Computed values

trigonal ScYAlN₃ [P3m1] by PET-MAD-S 1.6 (machine-learned potential) => shear modulus (Hill average) 120.9 GPa, Young's modulus (Hill average) 298.9 GPa, elastic constant C11 355.3 GPa, elastic constant C12 124.3 GPa, elastic constant C13 79.08 GPa, elastic constant C33 422.2 GPa
orthorhombic TaSi₅Ge₆ [Pmm2] by PET-OMAD-S (machine-learned potential) => shear modulus (Hill average) 28.06 GPa, Young's modulus (Hill average) 74.98 GPa, Poisson's ratio (Hill average) 0.336, longitudinal speed of sound in a polycrystal 4.874 km/s, transverse speed of sound in a polycrystal 2.421 km/s, elastic Debye temperature 289.2 K